| Crystal | Space group | Theory | Remark | TlGaSe₂–TlAlSe₂ mixing energy (I4/mcm endmembers as reference) [meV/atom] |
|---|---|---|---|---|
| ordered TlAl₀.₅Ga₀.₅Se₂ | I-42m, No. 121 | GGA-PBEsol | doubtful: the cell and its end members may not have kept one structure | 1.381 |